DFT results

According to ωB97M-V//ωB97X-D3(BJ), the gas-phase dissociative electron attachment e⁻ + TiCpCl2 → TiCpCl + Cl⁻ (remark: not checked against measurements) has a thermochemical reaction threshold ΔE(0 K) of 0.78 eV. At the LDA level, Sr4Ti3O10 in the Ruddlesden-Popper structure (stress-free, space group Cmce, the ideal Ruddlesden-Popper cell's axes a ≤ b, single domain at 0 K and fixed strain) (remark: the same calculation in r2SCAN+rVV10 missed its lab check; functionals disagree over twofold along one direction; the soft mode is very sensitive to the pseudopotentials) shows a lowest principal static dielectric constant of 35.5, an intermediate principal static dielectric constant of 200 and a static dielectric constant ε_s (largest principal component) of 209. According to transition-state theory on ωB97M-V//r²SCAN+rVV10, the reaction [C2H3O2]* + Ru(cymene)(chd) → [C2H3O2]Ru(cymene)* + chd (Ru(cymene)(chd) = (1,3-cyclohexadiene)(p-cymene)ruthenium) at a full inhibitor layer of acetic acid (bound by AcOH + NH2* → C2H3O2* + NH3; 4.3 per nm²), less one molecule per cell, on a-Si3N4 with 4.3 NH2/nm² and 4.3 NH/nm² (supercell area 1.16 nm², p_gas = 10 Pa) (remark: not checked against measurements; from a constrained structure, not a true saddle; its edge-sharing tetrahedra may be unusually reactive; one patch of a glass that a learned potential made; the slab has a lower form; the true top may be higher; with estimated vibrations) has a log10 k_fwd (k_fwd in s⁻¹, adsorbed reactant) at 250 °C of -19.0. At the CCSD(T)//ωB97X-D3(BJ) level, the gas-phase dissociative ionization e⁻ + SnMe(NH2)2 → Sn(NH2)2⁺ + CH3 + 2 e⁻ (remark: not checked against measurements) shows a thermochemical reaction threshold ΔE(0 K) of 9.35 eV.